Computed values

| formula | space group | system | theory | remark | result |
|---|---|---|---|---|---|
| wurtzite GaN | No. 186 | indium-scandium pair (InGa–ScGa), charge 0, atom: N with 2 Ga at 1.92 Å, 1 Sc at 2.05 Å and 1 In at 2.10 Å, 2.1 Å from the defect | HSE06 ΔSCF on r2SCAN geometries | such values missed their lab check | ΔE$_{B}$(N 1s) relative to the perfect crystal -0.47 eV |
| α-cristobalite SiO2(101) with 4.9 single silanols per nm² | - | N atom (in a molecule with no bond to the surface; bonded to 3 C; accepting an H bond from O; one of 2 alike) of intact adsorbed tetramethylethylenediamine, coverage 0.61 per nm² | PBEsol ΔSCF on r2SCAN+rVV10 geometries | not checked against measurements | core-level N 1s binding-energy shift (relative to N bonded to 3 C in gaseous tmeda) 1.24 eV |